Simulation summary

At the PET-OMat-S (machine-learned potential) level, FePdMnNi [C2/m] shows a volume of 12.4 Å³/atom. At the HSE06 level, MgYAuCu [F-43m, No. 216] shows a density of states within about 0.2 eV of the Fermi level of 0.550 states/eV per atom and a mean Fermi velocity of 6.521 10⁵ m/s. At the r²SCAN level, Mg<sub>2</sub>Zn<sub>3</sub>S<sub>4</sub>Se [Cm, No. 8] shows a lattice constant a of 20.43 Å, a lattice constant b of 3.924 Å and a lattice constant c of 5.547 Å. According to PBEsol+SOC, a (10-10) film of La6GaSn2 (about 7 Å thick (on the ordered crystal's own axes)) has a computed band gap of 0.00 eV. According to vdW-DF3-opt1, a (100)-oriented surface of Zr<sub>4</sub>NbN<sub>4</sub> [I4/m, No. 87] (7.1 Å thin film) has a density of states within about 0.2 eV of the Fermi level of 0.438 states/eV per atom. According to HSE06, TlAlMo2O8 [P-3m1] has a computed smallest direct gap of 5.335 eV. According to PBEsol, an arsenic-for-nitrogen substitution (AsN) (next to 1 Ta and 5 Zr) in Zr<sub>5</sub>TaN<sub>6</sub> [Pm, No. 6] (1 out of 12) has a substitution energy of 5.00 eV. According to HSE06, a phosphorus-for-selenium substitution (PSe) (site 2 of 3) in Cd<sub>7</sub>Se<sub>6</sub>Te [I-4m2, No. 119] (1 out of 12) has a computed widest gap near the Fermi level of 1.205 eV and a computed gap between filled and empty levels of 0.000 eV. At the BEEF-vdW level, a neutral gold monovacancy (VAu) (next to 3 Au, 3 Ge and 8 Sc) in Sc<sub>4</sub>Au<sub>3</sub>Ge [R-3m, No. 166] (32-atom supercell) shows a density of states within about 0.4 eV of the Fermi level of 0.907 states/eV per atom. According to LC-ωPBE, a neutral potassium monovacancy (VK) in K<sub>2</sub>RuBr<sub>6</sub> [C2/m, No. 12] (36-atom supercell) has a net spin moment of the cell of 9 μB and a largest spin moment on one atom of 2.137 μB. At the LDA level, a freestanding sheet of HfTaSe [P4/nmm, No. 129] (thickness of 2 layers) shows a density of states within about 0.2 eV of the Fermi level of 0.616 states/eV per atom. According to LAK, an aluminum-for-boron substitution (AlB) in hR24-tungsten triboride (1 out of 24) (remark: doubtful: it includes the strain energy of another functional's geometry) has a substitution energy of 3.88 eV. At the LDA level, a (0001)-oriented surface of Au<sub>3</sub>Sn<sub>3</sub>Bi [R-3, No. 148] (12.1 Å thin film) shows a work function of 4.84 eV. At the HSE06 level, an indium-for-gold substitution (InAu) in Ta<sub>4</sub>AuC<sub>3</sub> [P6<sub>3</sub>/mmc, No. 194] (with 25% indium) shows a density of states within about 0.4 eV of the Fermi level of 0.301 states/eV per atom. According to LDA, a neutral tellurium monovacancy (VTe) in a sheet of WSTe (48-atom supercell) (remark: doubtful) has an ionization energy of 5.99 eV. According to HSE06, a carbon-for-nitrogen substitution (CN) (site 6 of 6) in Sc<sub>3</sub>GaAl<sub>2</sub>N<sub>6</sub> [P3m1, No. 156] (1 out of 18) has a computed gap between filled and empty levels of 2.154 eV, a net spin moment of the cell of 1 μB and a largest spin moment on one atom of 0.355 μB.